| compound | space group | system | theory | remark | result | expt. |
|---|---|---|---|---|---|---|
| C9H7N5 | P-1, No. 2 | under 1.5 GPa | r2SCAN+D3(BJ)-ATM | - | computed band-gap energy 3.79 eV | - |
| Ni2Ag3F7 | I4/mmm, No. 139 | under 16 GPa | hybrid DFT (HSE06) | - | total magnetic moment per atom 0.33 μB per atom | - |
| CdZnS2 | P-4m2 | - | DFT-PBEsol | without LO-TO splitting | maximum zone-center phonon frequency (no LO-TO splitting) 314 cm⁻¹ | - |
| NiCoCr6Nb2Ti2 | P2/m, No. 10 | - | DFT-PBEsol | - | atomic volume 12.9 Å^3/atom | - |
| MoZnPb2O6 | I4/m, No. 87 | - | WC | doubtful | harmonic average of the effective mass of holes over crystal directions 0.564 m₀ | - |
| Ca2Co3Cd | R-3m | spins 120° order | hybrid DFT (HSE06) | doubtful | E − E(parallel-spin start) 214.7 meV per Co atom | - |
| C7H8O2Te | P-1, No. 2 | - | MACE-MPA-0+D3(BJ) (machine-learned potential) | doubtful: it relaxed to a cell whose proportions differ from the given one's by over 8% | bulk modulus K 14 GPa | - |
| AgSbS | Pnma | - | SevenNet-l3i5 (machine-learned potential) | - | atomic volume 27.1 Å^3/atom | - |
| XeC2O4F2 | C2/m, No. 12 | under 1.5 GPa | HSE06+D3(BJ) | - | conduction-band effective mass 1.88 m₀ | - |
| In3Sn5 | Pmmm | - | DFT (r2SCAN) | - | unit-cell parameter a 4.544 Å; length of lattice vector b 4.554 Å; unit-cell edge length c 10.43 Å; mass density 7.218 g/cc; average nearest-neighbor distance 3.216 Å | - |
| NiGeO3 | R-3, No. 148 | - | hybrid DFT (HSE06) | - | largest local magnetic moment (spin contribution) 1.735 μ_B | - |
| Na4CsCl5 | Immm, No. 71 | - | DFT-PBEsol | - | atomic volume 26.4 Å^3/atom | - |
| NiRuW2 | P4/mmm, No. 123 | - | HSE03 | - | atomic volume 13.8 Å^3/atom | - |
| GeSe | F-43m | - | r2SCAN+rVV10 | - | mass density 4.111 g/cc; average nearest-neighbor distance 2.709 Å; unit-cell parameter a 6.257 Å; minimum nearest-neighbour distance for Ge 2.709 Å | GeSe (orthorhombic, Pnma): density = 5.6 g/cm³ (298 K) |
| Sn2Mg2Rb3Cs | Pm, No. 6 | - | PET-OMAD-S (machine-learned potential) | - | bulk modulus K 12 GPa | - |
| Sr2Se3 | P-1, No. 2 | - | hybrid DFT (HSE06) | - | computed band-gap energy 1.94 eV | - |